Computed values

| crystal | case | functional | remark | result |
|---|---|---|---|---|
| gaseous PF5 | - | PBE0-D3(BJ) | - | permanent electric dipole moment 0.00 D; HOMO energy level -12.13 eV; calculated frontier orbital energy gap 11.68 eV; zero-point vibrational energy 44.3 kJ/mol; standard molar entropy at 298 K 302 J/(mol K); harmonic frequency of the mode with the highest IR intensity 1021 1/cm |
| amorphous TiO2 network | reaction Ti-O + NH3 → Ti-NH2 + H-O of one molecule with one Ti-O bond, at one 1.92 Å bond picked as typical, with the attacked Ti bonded to 6 O, and the leaving O to 3 Ti at angles of 97° and 155° to the bond | rev-vdW-DF2 on r2SCAN+rVV10 geometries | the same calculation in r2SCAN+rVV10 missed its lab check on reaction energies; a learned potential made the glass; other bonds change too; the search is unsure in glasses with a metal; the attacked bond doesn't fully break | reaction energy relative to the gas-phase molecule and the pristine glass (negative = exothermic) 1.31 eV |
| elementary step Al(CH3)3* → Al(CH3)2* + CH3* on CoAl(110) with mixed Al/Co termination | - | RPBE//rev-vdW-DF2 | this method puts whole depositions too far uphill | ΔE_rxn (species adsorbed separately) -0.69 eV |
| cyclo[CH(CH3)CH2CH2CH2CH2]* → cyclo[C(CH3)CH2CH2CH2CH2]* + H* on Pt(111) | - | RPBE//rev-vdW-DF2 | the reactant is unbound in this method, so this means little | activation barrier relative to the adsorbed reactant 1.17 eV |
| Ge(111) with a monolayer of Cl in on-top sites (one per top-layer Ge) | recoil ejection of Cl from the surface, kick along the outward normal to the Cl atom, which has 1 Cl-Ge bond to the surface and is outermost, 1.25 nm² cell at 0 K | r²SCAN | this method missed its lab check on differences between elements' cohesive energies | unrelaxed removal energy of neutral Cl (all atoms fixed) 3.50 eV |
| CH3Cl(ads) → CH3(ads) + Cl(ads) on IrAl(110) with mixed Al/Ir termination | - | r2SCAN+rVV10//rev-vdW-DF2 | the same calculation in rev-vdW-DF2 missed its lab check | activation barrier relative to the adsorbed reactant 0.88 eV; E_a,app (from the gas-phase reactant) 0.31 eV |
| initially bare (-111) surface of monoclinic ZrO2 with sulfur replacing 10.5 oxygen atoms per square nanometer | 1.33 nm² cell | r2SCAN+rVV10 | a rebuilt layer, which a real surface needn't reach | total number of ruptured back bonds in the cell 4 |
| amorphous mixed oxide of indium, gallium and zinc in the atomic proportions 1:3:2 | O atom (bonded to 1 In and 2 Zn; 3.33 Å from the defect) at an O vacancy (charge +2; the missing O was bonded to 1 In and 2 Ga; nearest metals Ga at 2.2 Å, In at 2.6 Å, Ga at 3.0 Å, Zn at 3.4 Å and In at 3.5 Å) | HSE06 on r2SCAN geometries | such values missed their lab check; a learned potential made the glass; includes a lasting rearrangement of the glass | ¹⁷O quadrupole coupling constant (C_Q) 5.71 MHz |